P<sub>2</sub>ICl<sub>7</sub> (Cm, #8)
functional: r2SCAN+D4
atomic volume: 32.7 A^3/atom

Co<sub>2</sub>Se<sub>2</sub>BrCl (Pmm2, #25)
functional: r2SCAN+rVV10
depth of the highest occupied state below the vacuum level in an isolated layer: 6.27 eV
ΔE<sub>vac</sub> across an isolated layer: 0.42 eV
calculated band gap increase from bulk to freestanding monolayer: 0.00 eV
areal magnetization of an isolated monolayer: 0.4 μB per nm²
exfoliation energy per unit area: 18.1 meV/Å²

AuAlSe<sub>2</sub> (I-42d, #122)
functional: DFT (PBE)
net magnetic moment μ: 0.00 μB/atom

BaCuSb (P6<sub>3</sub>/mmc, #194)
functional: r2SCAN+rVV10
atomic volume: 28.7 A^3/atom

Y<sub>2</sub>Be<sub>2</sub>O<sub>5</sub> (P-1, #2)
functional: HSE06 hybrid DFT
calculated minimum vertical gap between the valence and conduction bands: 5.86 eV

Pd<sub>8</sub>B (P-3m1, #164)
functional: r2SCAN meta-GGA
calculated band-gap energy: 0.00 eV

RbNi<sub>3</sub>O<sub>4</sub> (P4/mmm, #123)
functional: HSE06 hybrid DFT
calculated band-gap energy: 2.24 eV

Cu2FeGeS4 (I-42m)
functional: DFT (PBE)
calculated minimum vertical gap between the valence and conduction bands: 0.19 eV

EuPt<sub>2</sub>Si<sub>2</sub> (P4/nmm, #129)
functional: r2SCAN meta-GGA
crystallographic density D<sub>x</sub>: 11.16 g/cm³
decomposition energy ΔE<sub>d</sub> (compound minus competing phases): -64 meV atom⁻¹
cohesive energy (E<sub>coh</sub>): 5.65 eV atom⁻¹
N(E<sub>F</sub>): 0.66 per eV per atom

K<sub>2</sub>ReBr<sub>2</sub>Cl<sub>4</sub> (I4/m, #87)
functional: r2SCAN+rVV10
maximum local magnetic moment: 1.82 μ_B
net magnetization: 0.00 T
magnetic energy difference ΔE = E<sub>other</sub> − E<sub>FM</sub> (lowest-energy other order): -14 meV per magnetic atom

Pb<sub>2</sub>CdTeO<sub>6</sub> (C2/c, #15)
functional: HSE06 hybrid DFT
calculated minimum vertical gap between the valence and conduction bands: 3.76 eV

GaGe<sub>2</sub>Br<sub>4</sub>Cl<sub>3</sub> (P-1, #2)
functional: r2SCAN+D4
crystal lattice energy: 201.0 kJ/mol

LiSrP (Pnma, #62)
functional: DFT (PBE)
crystallographic density D<sub>x</sub>: 3.19 g/cm³
decomposition energy ΔE<sub>d</sub> (compound minus competing phases): -56 meV atom⁻¹
cohesive energy (E<sub>coh</sub>): 3.23 eV atom⁻¹

HfW<sub>2</sub>O<sub>8</sub> (C2/c, #15)
functional: r2SCANh
atomic volume: 12.7 A^3/atom

HfFe<sub>4</sub>As<sub>2</sub> (P4<sub>2</sub>/mnm, #136)
functional: r2SCAN meta-GGA
formation enthalpy: -0.28 eV atom⁻¹

Mn<sub>2</sub>CrHf<sub>2</sub>N<sub>5</sub> (Cmc2<sub>1</sub>, #36)
functional: r2SCAN+rVV10
formation enthalpy: -1.26 eV atom⁻¹